First-principles data

Task: estimate the DFT (PBEsol) result for rhombohedral GdNdO₂ in R3̄m.
Answer: net magnetic moment μ 2.6 μ_B/atom

Q: What does r²SCAN+rVV10 give for substitutional Ge on the Bi site (Ge(Bi)) (site 1 of 2) in trigonal SiBi₄Se₇ in P3̄m1 (1 in every 12 substituted)?
A: The a is 4.077 Å, the c is 22.75 Å, the ⟨dNN⟩ (dopant site, 6-fold coordination) is 2.908 Å and the volumetric strain based on volume per atom is -0.541 %.

Task: estimate the DFT (PBEsol) result for RhCo5Ni in Cm.
Answer: net magnetic moment μ 1.4 μ_B/atom

Task: estimate the r²SCAN+rVV10 result for the (0001) surface of Mg6Ir2Ag in P-3m1 (8.5 Å film).
Answer: calculated bandgap energy 0.0 eV